Computed values

compound & space group & functional & Zr-site V$_{zz}$ [×10²¹ V/m²] & η of the EFG at Zr & magnitude of the Zr quadrupole coupling constant [MHz] & highest Zr NQR frequency [MHz] & Al-site V$_{zz}$ [×10²¹ V/m²] & η of the EFG at Al \\
\hline
Zr$_2$PtAl$_3$ & R$\bar{3}$m & r2SCAN meta-GGA & -1.69 & 0.00 & 7.18 & 2.15 & -1.08 & 0.80 \\